{"compound": "monoclinic CdAu2SiS3Se", "space_group": "Cm", "method": "hybrid DFT (HSE06)", "calculated VBM–CBM gap [eV]": 1.61}
{"compound": "tetragonal Bi3Cu4K", "space_group": "P4/mmm", "method": "DFT (r2SCAN)", "formation enthalpy [eV per atom]": 0.06}
{"compound": "thortveitite-type In2Ge2O7", "space_group": "C2/m", "method": "MACE-MPA-0 (machine-learned potential)", "formation enthalpy [eV per atom]": -1.79}
{"compound": "orthorhombic TiWSe4", "space_group": "Cmmm", "method": "OFR2", "average DOS within approximately ±0.2 eV of the Fermi level [states/eV per atom]": 0.734}
{"compound": "monoclinic NbOBrI2", "space_group": "C2/m", "system": "under biaxial strain of +0.5% in the (010) plane", "method": "r2SCAN+D3(BJ)", "atomic volume [A^3/atom]": 29.7}
{"compound": "Ag3Cu2F7", "space_group": "I4/mmm", "system": "at 16 GPa", "method": "DFT (r2SCAN)", "reflectance at 589 nm [%]": 22.52, "index of refraction n for 589 nm light": 0.519, "imaginary part of the refractive index at 589 nm": 0.610, "index of refraction n for 193 nm light": 1.669, "imaginary part of the refractive index at 193 nm": 0.355}
{"compound": "tetragonal ZrBaN2", "space_group": "P4/nmm", "system": "+3% [001] uniaxial strain, lateral dimensions fixed", "method": "r2SCAN+rVV10", "electron effective mass m* [m_e]": 0.33}
{"compound": "monoclinic GaAgMg2SeS3", "space_group": "Cm", "method": "MN12-SX", "calculated VBM–CBM gap [eV]": 3.06}